{"compound": "orthorhombic PtSr2", "space_group": "Pnnm, orthorhombic", "method": "r2SCAN", "volume per atom [Å³ per atom]": 38}
{"compound": "tetragonal Ni3Co", "space_group": "I4/mmm, tetragonal", "method": "r2SCAN", "colour parameter L*": 86, "a* (CIELAB colour)": 0.00, "CIELAB b*": 0.00, "CIELAB chroma C*": 0.00}
{"compound": "Ca2Ir3Ga9", "space_group": "C2/c", "method": "r2SCAN", "mean net atomic charge of Ca from Bader analysis [e]": 1.35, "mean net atomic charge of Ir from Bader analysis [e]": -1.49, "mean net atomic charge of Ga from Bader analysis [e]": 0.20}
{"compound": "WNi2Ir", "space_group": "I-4m2", "method": "r2SCAN", "imaginary part of the interband dielectric function at 3 eV": 33, "imaginary part of the interband dielectric function at 5 eV": 9.4}
{"compound": "hexagonal Ga3In3AuGe2", "space_group": "P-62m, hexagonal", "method": "r2SCAN", "volume per atom [Å³ per atom]": 21}
{"compound": "orthorhombic Mo2Nb2Hf", "space_group": "Cmcm, orthorhombic", "method": "r2SCAN", "(ρλ)_max (worst transport axis) [×10⁻¹⁶ Ω m²]": 11.0}
{"compound": "AgZrGe2O7", "space_group": "C2", "method": "r2SCAN", "net spin moment [μB/atom]": 0.0}
{"compound": "LuCdSn", "space_group": "I4/mmm", "method": "r2SCAN", "calculated band gap Eg [eV]": 0.0}
{"compound": "orthorhombic AgPtLa2Ge4", "space_group": "Amm2, orthorhombic", "method": "r2SCAN", "average Bader volume per La atom [Å3]": 22.9, "average Bader volume per Pt atom [Å3]": 23.4, "average Bader volume per Ag atom [Å3]": 20.4, "average Bader volume per Ge atom [Å3]": 21.1}
{"compound": "orthorhombic AlZnTa2", "space_group": "Amm2, orthorhombic", "method": "r2SCAN", "unscreened Drude plasma frequency ħω_p [eV]": 3.95, "smallest principal Drude plasma energy ħω_p [eV]": 2.56, "energy of the lowest plasmon mode [eV]": 18.76, "solar-weighted absorptance of an optically thick sample [%]": 45, "visible transmittance T_vis at a film thickness of 10 nm [%]": 22, "bandwidth of hyperbolic dispersion [eV]": 0.00}
{"compound": "La6Au5Zn", "space_group": "Immm", "method": "r2SCAN", "enthalpy of formation [eV/atom]": -0.8}
{"compound": "rhombohedral Ga4IrRh2Y", "space_group": "R-3m, rhombohedral", "method": "r2SCAN", "Fermi-level DOS projected onto Y 4d orbitals (per eV per Y atom)": 0.47, "Fermi-level DOS projected onto Rh 4d orbitals (per eV per Rh atom)": 0.35, "Fermi-level DOS projected onto Ir 5d orbitals (per eV per Ir atom)": 0.23, "Fermi-level DOS projected onto Ga 4s orbitals (per eV per Ga atom)": 0.013, "Fermi-level DOS projected onto Ga 4p orbitals (per eV per Ga atom)": 0.19}